SrCaAuSb [F-43m], uniaxially strained by +0.75% along [100]
functional: r2SCAN
energy relative to the unstrained cell: 0.239 meV/atom
uniaxial stress, positive in tension: 0.360 GPa

Fr6Se2IBr [P-6m2], -2% biaxial strain in the (0001) plane
functional: PBEsol
energy relative to the unstrained cell: 2.180 meV/atom
mean in-plane stress, positive in tension: -0.315 GPa

CdZnSSe [R3m], uniaxially strained by -3% along [0001]
functional: PBEsol
energy relative to the unstrained cell: 5.954 meV/atom
uniaxial stress, positive in tension: -2.542 GPa

hcp Ru [P63/mmc], +1.5% uniaxial strain along [11-20]
functional: GFN1-xTB (tight binding)
energy relative to the unstrained cell: 3.772 meV/atom
uniaxial stress, positive in tension: 5.172 GPa

In3Ga3SSe5 [Cm], +1.5% isotropic strain within the (001) plane
functional: rVV10
energy relative to the unstrained cell: 2.077 meV/atom
mean in-plane stress, positive in tension: 0.768 GPa

GeSi2 [Imma], -3% isotropic strain within the (001) plane
functional: PET-OMAD-S (machine-learned potential)
energy relative to the unstrained cell: 16.37 meV/atom
mean in-plane stress, positive in tension: -4.384 GPa

Ti2AlN MAX phase, +3.38% shear deformation between [0001] and [11-20]
functional: PET-OMAD-S (machine-learned potential)
energy relative to the unstrained cell: 4.879 meV/atom
shear stress: 3.630 GPa

zincblende SnGe, under biaxial strain of +4.5% in the (001) plane, other dimensions fixed
functional: GFN1-xTB (tight binding)
energy relative to the unstrained cell: 45.43 meV/atom
mean in-plane stress, positive in tension: 5.196 GPa

Y2ScInN4 [P4/mmm], -0.5% isotropic strain within the (001) plane
functional: r2SCAN
energy relative to the unstrained cell: 0.891 meV/atom
mean in-plane stress, positive in tension: -1.896 GPa

Ge2Si [P-3m1], +0.75% biaxial strain in the (0001) plane
functional: MS2
energy relative to the unstrained cell: 1.399 meV/atom
mean in-plane stress, positive in tension: 1.476 GPa

Mg2Si [Fm-3m], +3% biaxial strain in the (110) plane
functional: PBEsol+D3(BJ)
energy relative to the unstrained cell: 15.35 meV/atom
mean in-plane stress, positive in tension: 3.806 GPa

GeC [R-3m], +1.5% isotropic strain within the (10-10) plane
functional: GFN1-xTB (tight binding)
energy relative to the unstrained cell: 5.997 meV/atom
mean in-plane stress, positive in tension: 4.806 GPa

InAlN2 [R3m], under biaxial strain of +1.6% in the (10-10) plane, other dimensions fixed
functional: r2SCAN
energy relative to the unstrained cell: 8.113 meV/atom
mean in-plane stress, positive in tension: 6.270 GPa

MgCdZnO3 [P3m1], uniaxially strained by +1.5% along [1-100]
functional: PBEsol
energy relative to the unstrained cell: 0.713 meV/atom
uniaxial stress, positive in tension: 1.326 GPa

LiO [C2/m], uniaxially strained by -1.2% along [010]
functional: PBEsol
energy relative to the unstrained cell: 0.471 meV/atom
uniaxial stress, positive in tension: -1.100 GPa

stannite Cu2CdSnSe4 [I-42m], +4.5% uniaxial strain along [001], other dimensions held
functional: r2SCAN+D3(BJ)+SOC
energy relative to the unstrained cell: 11.58 meV/atom
uniaxial stress, positive in tension: 3.345 GPa

GaAlN2 [R-3m], uniaxially strained by +2.25% along [0001]
functional: SCAN+rVV10
energy relative to the unstrained cell: 8.458 meV/atom
uniaxial stress, positive in tension: 14.30 GPa

LiCaCoH6 [F-43m], +1% isotropic strain within the (110) plane
functional: MACE-MPA-0 (machine-learned potential)
energy relative to the unstrained cell: 0.509 meV/atom
mean in-plane stress, positive in tension: 0.921 GPa

C40 CrSi2 [P6222], -0.5% biaxial strain in the (0001) plane
functional: LDA
energy relative to the unstrained cell: 0.878 meV/atom
mean in-plane stress, positive in tension: -2.421 GPa

hexagonal La2O3 [P-3m1], uniaxially strained by -1.5% along [1-100]
functional: mBEEF
energy relative to the unstrained cell: 0.535 meV/atom
uniaxial stress, positive in tension: -0.792 GPa

InSn [P4/mmm], -2% uniaxial strain along [100]
functional: optPBE-vdW
remark: doubtful: the k-mesh, or the interpolation on it, may be too coarse
energy relative to the unstrained cell: 2.377 meV/atom
uniaxial stress, positive in tension: -1.331 GPa

TeSe2 [C2/m], -1.5% biaxial strain in the (100) plane
functional: r2SCAN+D3(BJ)
energy relative to the unstrained cell: 4.271 meV/atom
mean in-plane stress, positive in tension: -1.251 GPa

HgInPTe [R3m], +3% biaxial strain in the (10-10) plane
functional: r2SCAN
energy relative to the unstrained cell: 15.15 meV/atom
mean in-plane stress, positive in tension: 2.630 GPa

SnSi3Ge6 [Cm], +1.12% shear deformation between [010] and [100]
functional: r2SCAN+rVV10
energy relative to the unstrained cell: 0.382 meV/atom
shear stress: 0.479 GPa